Simulation summary

Compound; Space group; Case; Functional; Formation energy [eV]
Sn₂O₃; R3̄, #148; neutral O vacancy (VO), O-rich growth conditions; hybrid DFT (HSE06); 4.19
CuPdS₂; P4₂/mmc, #131; neutral Cu vacancy (VCu), Cu-rich growth conditions; DFT (r2SCAN); 1.78
K₂Zr(BO₃)₂; R3̄m, #166; neutral O vacancy (VO), O-rich growth conditions; DFT (r2SCAN); 6.71
ScTi₄N₅; I4/m, #87; neutral N vacancy (VN), N-rich growth conditions; DFT (r2SCAN); 3.30